At the DFT-HSE06 level, vacancy-assisted diffusion of substitutional Hf on Al sites in theta-Al2O3 (path: the lowest for long-range travel along one line, charge -2) (remark: a rival form or path lies close; not checked against measurements) shows a lowest eigenvalue of the saddle-point elastic dipole tensor relative to the orientation-averaged ground state (positive for lattice expansion) of -4.8 eV, an intermediate principal value of the saddle-point elastic dipole tensor relative to the orientation-averaged ground state (positive = expansive) of 1.6 eV and a ΔP_max, largest principal elastic dipole of the transition state after subtracting the orientation-averaged ground-state dipole (positive for dilatation of the crystal) of 5.2 eV. According to HISS, Ir_Al in AlN (spin magnetic moments of 3 and 2 μB in charge states -1 and -2, respectively) (remark: the carrier changes its orbital on the way; such barriers missed their lab check, and real ones can be far lower) has a Marcus electron-capture barrier, q = -1 of 0.13 eV. According to r²SCAN-D4//ωB97X-D3(BJ), the gas-phase abstraction Rh(acac)3 + CH3 → Rh(CH3C(O)CHC(CH2)O)(acac)2 + CH4 (acac: acetylacetonate) (remark: the same calculation in ωB97M-V missed its lab check on transition metals' reaction enthalpies) has a heat of reaction ΔH at 298 K of -48.8 kJ mol⁻¹. At the PBEsol on HSE06 geometries level, Ni on B's site in BN [F-43m] (charge 0, spin 3/2, about Td symmetry, nucleus: N with 3 B at 1.53 Å and 1 Ni at 1.79 Å, 1.79 Å from the atom with the most spin, mean of 4 alike) shows a ¹⁴N isotropic hyperfine coupling constant of 3.57 MHz, a nitrogen-14 anisotropic hyperfine parameter (A∥ − a)/2 of 3.97 MHz, a quadrupolar coupling constant C_Q for nitrogen-14 of -0.34 MHz and a N↑ − N↓ in the atom's Voronoi cell of 0.237 electrons.